| compound | space group | method | result |
|---|---|---|---|
| UCs2S2F2 | C2/m, No. 12 | HSE06 | computed least direct gap 3.13 eV |
| C20H6F12O12S4 | P-1 | HSE06 | computed least direct gap 3.10 eV; computed band gap with spin-orbit coupling 3.10 eV |